## ordered PtS₀.₇₅Te₁.₂₅ (space group P3m1), Se on the Te site (site 2 of 5), 1/20 substitution
SCAN+rVV10 results
ΔE_sub: 0.02 eV

## Cd₇SSe₂Te₄ (space group Cm), Mn on the Cd site (site 4 of 7), 1/14 substitution
DFT (PBEsol) results
ΔE_sub: 0.70 eV

## La₂Zn₆Ge₃ (space group P6̄2m), In on the Zn site (7-fold site), 1/18 substitution
DFT-LDA results
remark: doubtful: it includes the strain energy of another functional's geometry
ΔE_sub: 0.55 eV

## Cr3Si-type triniobium aluminide, Ir on the Al site, 1/8 substitution
r2SCAN meta-GGA results
ΔE_sub: -1.37 eV

## MgCdSi₂P₄ (space group I4̄), Bi on the Cd site, 1/4 substitution
HSE06 hybrid DFT results
remark: doubtful: it includes the strain energy of another functional's geometry
ΔE_sub: 2.66 eV

## SnGe₂As₄ (space group P4̄2m), Ga on the Sn site, 1/4 substitution
DFT (PBEsol) results
ΔE_sub: 0.06 eV

## In2Si2O7 (space group Fd-3m), Ga substituting for In, 1 in 8
PBEsol+D3(BJ) results
remark: doubtful: it includes the strain energy of another functional's geometry
ΔE_sub: -0.39 eV

## cubic lanthanum sesquioxide, Sr on the La site (site 1 of 2), 1/16 substitution
HSE06 hybrid DFT results
remark: doubtful: it includes the strain energy of another functional's geometry
ΔE_sub: 4.95 eV

## Ca₂Pd₃Al₄Ge (space group P4̄m2), Y on the Ca site, 1/8 substitution
DFT (PBEsol) results
ΔE_sub: -0.55 eV

## HfTiIr₄Zn₂ (space group P4/mmm), vanadium on the Ti site, 1/4 substitution
r2SCAN meta-GGA results
ΔE_sub: 1.59 eV

## MgCo₂P₂ (space group I4/mmm), Fe on the Co site, 1/10 substitution
PET-OMat-S (machine-learned potential) results
ΔE_sub: 0.01 eV

## Nb₄CuSi (space group P4/mcc), Au on the Cu site, 1/4 substitution
HSE06 hybrid DFT results
ΔE_sub: -0.15 eV

## BiInSb6Te12 (space group P1), Cd substituting for Sb (site 4 of 6), 1 in 12
rVV10 results
ΔE_sub: 0.01 eV

## La₃Al₄Ge₂ (space group C2/m), Bi on the Ge site, 1/6 substitution
r2SCAN meta-GGA results
ΔE_sub: 0.87 eV

## InVSe₂ (space group P6̄m2), Cd on the In site, 1/9 substitution
MACE-MPA-0 (machine-learned potential) results
ΔE_sub: 0.07 eV

## tellurium(VI) oxide (space group R3̄c), W on the Te site, 1/8 substitution
r2SCAN meta-GGA results
remark: doubtful: two programs disagree under PBEsol
ΔE_sub: -5.04 eV

## LaRu₂Ga₂B (space group P4/mmm), Cd on the Ga site, 1/8 substitution
TM results
remark: doubtful: it includes the strain energy of another functional's geometry
ΔE_sub: 1.38 eV

## B2 osmium monosilicide, Ru on the Os site, 1/16 substitution
WC results
remark: doubtful: it includes the strain energy of another functional's geometry
ΔE_sub: -0.60 eV

## CdSn₃Se₄ (space group P4/mmm), Ge on the Sn site (site 2 of 2), 1/12 substitution
DFT (PBEsol) results
ΔE_sub: 0.45 eV

## antiperovskite Sr₃GeO (space group Pnma), Se on the O site, 1/8 substitution
SevenNet-l3i5 (machine-learned potential) results
ΔE_sub: 2.75 eV

## NbRhAs₂ (space group Pnma), Ni on the Rh site, 1/8 substitution
HSE06 hybrid DFT results
ΔE_sub: 0.56 eV

## SrCuBi (space group P6₃/mmc), Co on the Cu site, 1/8 substitution
vdW-DF results
remark: doubtful: it includes the strain energy of another functional's geometry
ΔE_sub: 1.24 eV

## ZrTe (space group P-6m2), Mn substituting for Zr, 1 in 18
MACE-MPA-0 (machine-learned potential) results
ΔE_sub: 2.11 eV

## Hf2ZrSiC4 (space group P3m1), B substituting for Si, 1 in 4
r2SCAN meta-GGA results
ΔE_sub: 1.84 eV